First-principles data

1. RhTeBr, S atom occupying a Br lattice site in a sheet, on 1 of 12 sublattice sites: HISS (remark: doubtful) CBM depth below vacuum 5.0 eV
2. PVS4 (C2/m), two-dimensional crystal, 1 monolayer: HSE06+D3(BJ) (remark: doubtful) CBM depth below vacuum 5.3 eV
3. TlSbTeO6 (P312), (11-20) surface, 5.3 Å film: r2SCAN CBM depth below vacuum 4.2 eV
4. Cd2Hg3S3Se2 (0 1 0) surface (Imm2), 4.2 Å thin film: HSE06 CBM depth below vacuum 3.9 eV
5. Ca2MgPAs (Cmc21), (110) surface, 12.2 Å film: PBEsol CBM depth below vacuum 2.3 eV
6. Sb2SSeI2 (Pm), sheet, 1 layer: HSE06+D3(BJ) (remark: doubtful) CBM depth below vacuum 4.3 eV
7. ZnReF6 (11-20) surface (R-3), 5.2 Å thin film: PBEsol CBM depth below vacuum 4.6 eV
8. fergusonite dysprosium orthoniobate (0 1 0) surface, 5.5 Å thin film: r2SCAN CBM depth below vacuum 5.5 eV
9. KLiS (11-20) surface (P6_3/mmc), 6.2 Å thin film: r2SCAN CBM depth below vacuum 1.7 eV
10. SnSe5 (C2/m), sheet, 2 layers: LDA CBM depth below vacuum 5.5 eV
11. PbTi2O5 (1 0 0) surface (Pmmn), 7.4 Å thin film: r2SCAN CBM depth below vacuum 2.9 eV
12. SnI2O6F2 (P2_1), two-dimensional crystal, 2 monolayers: TM (remark: doubtful) CBM depth below vacuum 3.5 eV
13. InAl5As6 (1 0 0) surface (C2), 18.3 Å thin film: r2SCAN CBM depth below vacuum 4.2 eV
14. Mg2HgZnSe4 (1 0 0) surface (I-42m), 11.9 Å thin film: PBEsol CBM depth below vacuum 4.3 eV
15. Ag2GeSiS4 (1 1 0) surface (Pmn2_1), 10.3 Å thin film: TASK CBM depth below vacuum 2.9 eV
16. In2Ga3AsSb4 (1 0 0) surface (Imm2), 6.6 Å thin film: WC CBM depth below vacuum 4.4 eV